DFT results

* AuCu3-type YSn3, (1 1 0) surface plane, terminated by YSn over 2 Sn: r²SCAN WF 3.65 eV
* VRh3 (Pm-3m), (1 1 0) surface plane, terminated by 2 Rh over VRh: r²SCAN WF 4.25 eV